monoclinic intermetallic Ti4InGa (C2/m) | DFT (PBEsol) | formation energy -0.3 eV per atom
orthorhombic intermetallic CaZn (Cmcm), point defect H_i^0, simulation box of 24 atoms | HSE06 hybrid DFT | near-Fermi-level density of states (DOS, window half-width ≈ 0.4 eV) 0.583 states/eV per atom
tetragonal intermetallic V4CrCo (P4/mmm) | HSE06 hybrid DFT | calculated VBM–CBM gap 0.0 eV
monoclinic cadmium mercury zinc telluride Cd3HgZn3Te7 (Cm) | r2SCAN meta-GGA | lattice parameter a 14.95 Å | unit cell dimension b 4.491 Å | c-axis lattice parameter 13.51 Å
(110)-oriented tetragonal intermetallic TiPt2Cu surface (P4/mmm), 4.6 Å thin film | r2SCAN meta-GGA | calculated VBM–CBM gap 0.0 eV
orthorhombic GeSi9C2 (Pmm2), point defect V_Si^0 (site 9 of 9), simulation box of 48 atoms | HISS | near-Fermi-level density of states (DOS, window half-width ≈ 0.4 eV) 0.072 states/eV per atom
orthorhombic intermetallic Ca2PtPd3Ga4 (C222), point defect Si_Ga (site 2 of 3), substituted fraction x = 1/12 | DFT (PBEsol) | lattice parameter a 5.772 Å | unit cell dimension b 5.766 Å | c-axis lattice parameter 10.91 Å | doped-site bond distance d_avg, averaged over the 4 nearest neighbours 2.445 Å | change in cell volume per atom -0.465 %
tetragonal lanthanum molybdenum oxide La2MoO6 (I4_1/acd) | r2SCAN+rVV10 | formation energy -3.2 eV per atom
Sr2ZnAl3 (Cm), (010) surface, 7.0 Å film | HSE06 hybrid DFT (remark: doubtful: it includes the strain energy of another functional's geometry) | specific surface energy 0.9 J/m²
zircon-type ZrSiO4, point defect Lu_Zr, substituted fraction x = 1/8 | TASK (remark: doubtful: the moment doesn't fit the electron count, so bands are partly filled on this k-mesh) | net spin magnetic moment per cell 0.886 μ_B | largest atomic spin magnetic moment 0.049 μ_B
trigonal U2SbN2 (P-3m1) | DFT (PBEsol) | formation energy -1.1 eV per atom
tetragonal Ni9Ge2As (P4/mmm) | DFT (PBEsol) (remark: doubtful: the average over energy may be far from the value at the Fermi level itself, and can even change the other way) | near-Fermi-level density of states (DOS, window half-width ≈ 0.4 eV) 0.646 states/eV per atom
Ti3MoN2 (C2/m) | DFT (PBEsol) | atomic volume 12 Å^3/atom
cubic intermetallic CoPt3Al4 (Im-3m) | r2SCAN meta-GGA | near-Fermi-level density of states (DOS, window half-width ≈ 0.4 eV) 0.278 states/eV per atom | spin polarisation near the Fermi level -0.50 % | polycrystalline shear modulus in the Voigt-Reuss-Hill approximation 58.88 GPa | Hill-averaged Young's modulus 160.5 GPa | largest atomic spin magnetic moment 1.536 μ_B | ΔH_mix relative to CoAl (Pm-3m) and PtAl (Pm-3m) -16.16 meV/atom
trigonal Hf2ZrS2Se4 (P-3m1), point defect Ta_Zr, substituted fraction x = 1/4 | DFT-LDA (remark: doubtful) | net spin magnetic moment per cell 0.288 μ_B | largest atomic spin magnetic moment 0.086 μ_B
ZrMoS4 (P-3m1), N substituting for S (site 4 of 4), 1 in 32 | BEEF-vdW | near-Fermi-level density of states (DOS, window half-width ≈ 0.4 eV) 0.239 states/eV per atom